Computed values

cobalt trichloride, neutral Cl vacancy defect (v_Cl) in a sheet, 32-atom host supercell, Cl-rich regime by DFT (LDA) (remark: doubtful) => energy of formation 2.77 eV
Na2SrCoO4(100) surface (I-4, No. 82), 5.7 Å slab by DFT-r2SCAN => calculated E_gap 1.29 eV
K2CuAuCl2Br4 (I4/mmm, No. 139) by DFT-r2SCAN => volume per atom 29.3 Å³/atom
BiScTe3 (R3m, No. 160), two-dimensional structure, 1L nanosheet by DFT (LDA) => cleavage energy 0.41 J/m^2
In3Al2As4Sb(010) surface (Imm2, No. 44), 8.5 Å slab by HLE16 => ionization potential (IP) 5.90 eV
Sr2FeRuO6 (Fm-3m) by DFT (LDA) => net spin moment 0.60 μ_B/atom
A15 Ti3Ir (Pm-3n), Cu substituting for Ti, 1 in 24 by DFT-PBEsol => density of electronic states g(E) within roughly 0.4 eV on either side of the Fermi level 1.216 states/eV per atom
Y6CoBr10(001) surface (P-1, No. 2), 8.4 Å slab by DFT-HSE06 => mean nearest-neighbour distance 2.754 angstrom, slab thickness d between the centres of the outermost atoms 7.591 angstrom, minimum nearest-neighbour distance 2.454 angstrom
plattnerite (lead(IV) oxide), Br substituting for O (Br_O), sublattice concentration 1/16 by LAK => calculated energy gap between occupied and unoccupied states 0.000 eV
AlNbC2 (R-3m), (10-10) surface, 9.0 Å film by DFT-r2SCAN => surface energy γ 3.14 J/m^2
BaVO3Cl (Pnma, No. 62), F substituting for O (F_O) (2-fold site), sublattice concentration 1/24 by vdW-DF-C09 (remark: doubtful: it includes the strain energy of another functional's geometry) => ΔE_sub -0.19 eV
Co4Pd(11-20) surface (R-3m, No. 166), 8.9 Å slab by HSEsol => E_vac − E_F 4.40 eV
Mo4P3As5 (Cm, No. 8), neutral antisite P on the Mo sublattice (P_Mo) (next to 5 As and 3 P), relative to the pure elements, supercell of 36 atoms by DFT-r2SCAN => energy of formation 3.05 eV
Ta4Ru(100) surface (I4/m, No. 87), 7.2 Å slab by HSE12s => density of electronic states g(E) within roughly 0.2 eV on either side of the Fermi level 0.627 states/eV per atom
K2CdGeSe4(100) surface (I-4, No. 82), 11.3 Å slab by PET-OMat-S (machine-learned potential) => surface energy γ 0.18 J/m^2
LaAg5Zn7 (C2, No. 5), neutral Ag vacancy defect (v_Ag) (site 1 of 3), 26-atom supercell by DFT-PBEsol => mean radial displacement of the defect's first coordination shell (positive outward) -0.148 angstrom, maximum atomic displacement in the host lattice 1.517 angstrom